First-principles data

crystal	symmetry	method	result	observed
B2 TlMg	Pm-3m, #221	WC	heat of formation -0.09 eV atom⁻¹	formation enthalpy -12 kcal/mol (298 K)
InB<sub>5</sub>P<sub>6</sub>	Amm2, #38	GFN1-xTB (tight binding)	V/N 17.6 Å3/atom	-